Calculated properties

ZnInSn (space group F-43m, #216), point defect Ga_Zn, 1 out of 8 / r2SCAN+SOC (remark: doubtful: it includes the strain energy of another functional's geometry) / ΔE_sub: 0.15 eV
BaAu3Ge (space group I4mm, #107), (1 0 0) surface plane, 4.7 Å thick / r2SCAN meta-GGA / surface formation energy: 0.69 J/m2
Sr3Al2O6 (space group I4/mmm, #139), (1 0 1) surface plane, 7.4 Å thick / rigid-ion Morse (force field) / surface formation energy: 1.00 J/m2
MoRu3Al2 (space group P4/mmm, #123), (1 0 1) surface plane, 8.5 Å thick / DFT-LDA / average DOS within approximately ±0.2 eV of the Fermi level: 0.764 states/eV per atom